DFT results

Within r²SCAN, AlMn2Si (I4/mmm, no. 139) is found to have a theoretical band gap of 0.00 eV.
Within r²SCAN, Reuss's bound at 300 K, praseodymium zirconate pyrochlore is found to have a Reuss bulk modulus at 300 K by r2SCAN of 166.2 GPa.
A (100)-oriented surface of Na2Ti3O7-type lithium trititanate was studied in r²SCAN, where its surface energy equals 0.76 J/m2.
Within HSE06, NiZnGeO4 (Pnma, no. 62) is found to have a theoretical least direct gap of 3.82 eV, a density of 5.68 g/cm³ and an energy above competing phases of 91 meV/atom.
Cr on In's site in In6MoO12 (R-3) was studied in the study of a defect (r²SCAN, against HSE06's band edges), where its defect's formation energy in mid-gap, under the growth that favours it equals -0.06 eV.
Al22Mg7O40 (Cm, no. 8) was studied in r²SCAN, where its shear modulus equals 112 GPa and its Young's modulus equals 284 GPa.
Hf6N5 (C2/m, no. 12) was studied in PBEsol, where its shear modulus equals 136 GPa and its Young's modulus equals 346 GPa.
In3Te2Se2 (R-3m, no. 166) was studied in PBEsol, where its bulk modulus equals 35 GPa.
A (110)-oriented surface of B2 TlLa was studied in r²SCAN, where its work function equals 3.05 eV.
A (12-38)-oriented surface of SnPb3Te4 (R-3m, no. 166) was studied in r²SCAN+rVV10, where its surface energy equals 0.39 J/m2.
A (100)-oriented surface of Au3Pt2Ce (Imm2, no. 44) was studied in r²SCAN, where its surface energy equals 1.34 J/m2.
FeMn3 (Immm, no. 71) was studied in r²SCAN, where its mean surface energy of the equilibrium shape equals 1.991 J/m², its share of the equilibrium shape on its main form of face equals 25 %, its flatness of the equilibrium shape equals 1.04, its elongation of the equilibrium shape equals 1.03, its sphericity of the equilibrium shape equals 0.95 and its formation energy of a 5 nm particle equals 0.244 eV per atom.
A (213)-oriented surface of Cu3AsTe4 (I-42m, no. 121) was studied in r²SCAN, where its surface energy equals 0.34 J/m2.
Within r²SCAN, a (30-31)-oriented surface of Ag4Mg6La (P-6m2, no. 187) is found to have a surface energy of 0.92 J/m2.
A (001)-oriented surface of V3B4 (Immm, no. 71) was studied in r²SCAN, where its surface energy equals 3.80 J/m2.
A dilute Sr solute in Zr4CN3 (R-3m) was studied in r²SCAN, where its heat of solution of Sr equals 0.20 eV, its heat of solution of Sr at saturation equals 0.94 eV and its change of volume by one atom of Sr equals 8.1 Å³.
Within HSE06, as a correction to r²SCAN, a (110)-oriented surface of Ga2MgSiN4 (Pmn21, no. 31) (remark: about 0.7 eV more on a face of like energy) is found to have an ionisation energy by HSE06 at the most stable face of 5.99 eV and an electron affinity by HSE06 of 1.55 eV.
A (11-1)-oriented surface of CuSmS2 (P21/c, no. 14) was studied in r²SCAN, where its surface energy equals 0.58 J/m2.
Within r²SCAN, Al in dilute solid solution in Pt3MoSi4 (Pnma, no. 62) is found to have a heat of solution of Al of -1.31 eV, a heat of solution of Al at saturation of 0.10 eV and a change of volume by one atom of Al of 0.6 Å³.
GaCdBO4 (I-4, no. 82) was studied in r²SCAN, where its formation energy equals -2.06 eV/atom.
Within r²SCAN+rVV10, a (121)-oriented surface of AgLa4Te3 (P2/c, no. 13) is found to have a surface energy of 0.66 J/m2.
BeZr3P2 (Pnma, no. 62) was studied in r²SCAN+rVV10, where its net magnetic moment equals 0.00 μB/atom.
The (11-20) surface of SrCu (P63/mmc) was studied in r²SCAN (remark: on (11−20), N next to Sr, H to Cu and Sr), where its barrier to splitting gaseous NH3 in r2SCAN equals 0.13 eV, its barrier to splitting adsorbed NH3 in r2SCAN equals 0.85 eV and its transition-state energy for splitting NH3 in r2SCAN equals 0.13 eV.
Gd4C2I5 (Immm, no. 71) was studied in r²SCAN (remark: the magnetic order is undecided), where its net magnetic moment equals 0.00 μB/atom.
Within r²SCAN, Sr4V4O11 (R-3m) is found to have a volume of 13.1 Å³/atom.
Within r²SCAN+rVV10, NbCs3Cl8 (P63mc, no. 186) is found to have a theoretical band gap of 1.19 eV.
Within HSE06, GeAs4S8 (F-43m, no. 216) is found to have a theoretical least direct gap of 2.07 eV and a theoretical band gap with spin-orbit coupling of 1.45 eV.
BiSnLa (Cmcm, no. 63) was studied in r²SCAN, where its shear modulus equals 33 GPa and its Young's modulus equals 82 GPa.
Within r²SCAN, MgSr2TeO6 (C2/m, no. 12) is found to have a formation energy of -2.57 eV/atom.
C6H5O4N2F (P21/c, no. 14) was studied in r²SCAN+rVV10, where its formation energy equals -0.63 eV/atom.
GaNiY (Pnma, no. 62) was studied in r²SCAN, where its net magnetic moment equals 0.00 μB/atom.
Within r²SCAN, Mo in dilute solid solution in Hf5Sc3N8 (R-3m, no. 166) is found to have a heat of solution of Mo of 0.66 eV, a heat of solution of Mo at saturation of 0.81 eV and a change of volume by one atom of Mo of -3.2 Å³.